Calculated properties

r2SCAN predicts that amorphous Co0.66B0.22Ti0.12 (remark: a learned potential made the glass) has a volumetric mass density of 7.669 g/cm^3, an average number of nearest neighbors per atom of 12.2, an average distance between bonded atoms of 2.438 Å and a formation energy E_f of -0.100 eV per atom.
r2SCAN+rVV10 gives amorphous In0.67Hf0.21Zn0.12Ox (remark: a learned potential made the glass) a volumetric mass density of 7.344 g/cm^3, a Young's modulus E of 109 GPa, an average number of nearest neighbors per cation of 5.56, an average distance between bonded atoms of 2.127 Å and a formation energy E_f of -2.22 eV per atom.
a learned potential predicts that amorphous Mg64Al20Si16 oxide has a volumetric mass density of 2.851 g/cm^3, an atom density of 85.07 atoms/nm³ and a coordination number averaged over all cations of 4.573.
r2SCAN+rVV10 predicts that amorphous Se0.65Sb0.27Sn0.08 (remark: a learned potential made the glass) has a volumetric mass density of 5.148 g/cm^3, a Young's modulus E of 19.8 GPa, an average distance between bonded atoms of 2.634 Å and a formation energy E_f of -0.193 eV per atom.
r2SCAN+rVV10 gives amorphous Zr62La20Y18 oxide (remark: a learned potential made the glass) a volumetric mass density of 5.602 g/cm^3, a Young's modulus E of 114 GPa, an average number of nearest neighbors per cation of 6.52, an average distance between bonded atoms of 2.237 Å and a formation energy E_f of -3.72 eV per atom.
r2SCAN+rVV10 gives amorphous Sb29Ge18Te53 (remark: a learned potential made the glass) a volumetric mass density of 5.730 g/cm^3, a Young's modulus E of 22.8 GPa, an average number of nearest neighbors per atom of 2.82, an average distance between bonded atoms of 2.827 Å and a formation energy E_f of 0.0301 eV per atom.
r2SCAN+rVV10 predicts that amorphous Sn0.76Ga0.24Ox (remark: a learned potential made the glass) has a volumetric mass density of 6.347 g/cm^3, a Young's modulus E of 134 GPa, an average number of nearest neighbors per cation of 5.65, an average distance between bonded atoms of 2.035 Å and a formation energy E_f of -1.79 eV per atom.
r2SCAN+rVV10 predicts that amorphous Se0.58Si0.42 (remark: a learned potential made the glass) has a volumetric mass density of 3.137 g/cm^3, a Young's modulus E of 18.7 GPa, an average number of nearest neighbors per atom of 2.85, an average distance between bonded atoms of 2.307 Å and a formation energy E_f of -0.328 eV per atom.
r2SCAN+rVV10 gives amorphous Si75P25 oxide (remark: a learned potential made the glass) a volumetric mass density of 2.261 g/cm^3, a Young's modulus E of 57.1 GPa, an average number of nearest neighbors per cation of 4.02, an average distance between bonded atoms of 1.605 Å and a formation energy E_f of -2.77 eV per atom.
r2SCAN+rVV10 gives amorphous In0.71Hf0.29Ox (remark: a learned potential made the glass) a volumetric mass density of 7.654 g/cm^3, a Young's modulus E of 119 GPa, an average number of nearest neighbors per cation of 5.86, an average distance between bonded atoms of 2.143 Å and a formation energy E_f of -2.40 eV per atom.
r2SCAN predicts that amorphous cobalt-boron (70 at.% Co and 30 at.% B) (remark: a learned potential made the glass) has a volumetric mass density of 8.079 g/cm^3, an average number of nearest neighbors per atom of 12.0, an average distance between bonded atoms of 2.349 Å and a formation energy E_f of -0.00995 eV per atom.
r2SCAN+rVV10 predicts that amorphous Al0.55Hf0.26Sr0.19Ox (remark: a learned potential made the glass) has a volumetric mass density of 5.213 g/cm^3, a Young's modulus E of 109 GPa, an average number of nearest neighbors per cation of 5.30, an average distance between bonded atoms of 2.081 Å and a formation energy E_f of -3.38 eV per atom.
r2SCAN+rVV10 predicts that amorphous Se0.4As0.31Sb0.29 (remark: a learned potential made the glass) has a volumetric mass density of 5.100 g/cm^3, a Young's modulus E of 20.0 GPa, an average number of nearest neighbors per atom of 2.65, an average distance between bonded atoms of 2.592 Å and a formation energy E_f of -0.0556 eV per atom.
r2SCAN+rVV10 predicts that amorphous Se0.78Sb0.17Sn0.05 (remark: a learned potential made the glass) has a volumetric mass density of 4.790 g/cm^3, a Young's modulus E of 16.0 GPa, an average distance between bonded atoms of 2.531 Å and a formation energy E_f of -0.0760 eV per atom.
r2SCAN+rVV10 gives amorphous Zn0.36Mg0.27Sn0.22In0.15Ox (remark: a learned potential made the glass) a volumetric mass density of 5.584 g/cm^3, a Young's modulus E of 114 GPa, an average number of nearest neighbors per cation of 4.97, an average distance between bonded atoms of 2.053 Å and a formation energy E_f of -1.96 eV per atom.
r2SCAN+rVV10 predicts that amorphous hafnium strontium oxynitride (Hf0.72Sr0.28O1.294N0.284) (remark: a learned potential made the glass) has a volumetric mass density of 8.026 g/cm^3, a Young's modulus E of 106 GPa, an average number of nearest neighbors per cation of 6.06, an average distance between bonded atoms of 2.254 Å and a formation energy E_f of -3.24 eV per atom.
r2SCAN+rVV10 gives amorphous Sn60In40 oxide (remark: a learned potential made the glass) a volumetric mass density of 6.664 g/cm^3, a Young's modulus E of 118 GPa, an average number of nearest neighbors per cation of 5.80, an average distance between bonded atoms of 2.104 Å and a formation energy E_f of -1.76 eV per atom.
r2SCAN+rVV10 gives amorphous Sb53Ge13Se34 (remark: a learned potential made the glass) a volumetric mass density of 5.548 g/cm^3, a Young's modulus E of 27.7 GPa, an average number of nearest neighbors per atom of 2.92, an average distance between bonded atoms of 2.713 Å and a formation energy E_f of -0.0289 eV per atom.
r2SCAN+rVV10 gives amorphous La49Al23Zr16Sc12 oxide (remark: a learned potential made the glass) a volumetric mass density of 5.383 g/cm^3, a Young's modulus E of 102 GPa, an average number of nearest neighbors per cation of 6.08, an average distance between bonded atoms of 2.274 Å and a formation energy E_f of -3.63 eV per atom.
r2SCAN+rVV10 gives amorphous silicon yttrium oxynitride (Si0.75Y0.25O0.341N1.023) (remark: a learned potential made the glass) a volumetric mass density of 3.642 g/cm^3, a Young's modulus E of 178 GPa, an average number of nearest neighbors per cation of 4.61, an average distance between bonded atoms of 1.963 Å and a formation energy E_f of -1.77 eV per atom.
r2SCAN+rVV10 predicts that amorphous Si0.52Al0.28Ge0.2Ox (remark: a learned potential made the glass) has a volumetric mass density of 2.676 g/cm^3, a Young's modulus E of 68.3 GPa, an average number of nearest neighbors per cation of 4.08, an average distance between bonded atoms of 1.692 Å and a formation energy E_f of -2.73 eV per atom.
r2SCAN+rVV10 predicts that amorphous Ta0.45La0.37Hf0.18Ox (remark: a learned potential made the glass) has a volumetric mass density of 7.637 g/cm^3, a Young's modulus E of 92.6 GPa, an average number of nearest neighbors per cation of 6.58, an average distance between bonded atoms of 2.236 Å and a formation energy E_f of -3.47 eV per atom.
r2SCAN+rVV10 predicts that amorphous Al0.6Sr0.21Hf0.19Ox (remark: a learned potential made the glass) has a volumetric mass density of 4.742 g/cm^3, a Young's modulus E of 104 GPa, an average number of nearest neighbors per cation of 5.23, an average distance between bonded atoms of 2.095 Å and a formation energy E_f of -3.35 eV per atom.
r2SCAN+rVV10 gives amorphous Zr0.6Ba0.4Ox (remark: a learned potential made the glass) a volumetric mass density of 5.316 g/cm^3, a Young's modulus E of 74.5 GPa, an average number of nearest neighbors per cation of 6.37, an average distance between bonded atoms of 2.402 Å and a formation energy E_f of -3.50 eV per atom.